- atomic Cu adsorbed on Al-terminated θ-CuAl2(001) precovered with 6.2 C2H5 per nm², slab cell with a surface area of 1.46 nm²: rev-vdW-DF2 (remark: the surface itself rearranges; the layer rearranges into a lower form than its reference; an adsorbed atom has sunk below the surface) smallest bond length between Cu of the adsorbate and Al of the surface 2.37 Å, nearest-neighbor distance from adsorbate Cu to surface Cu 2.62 Å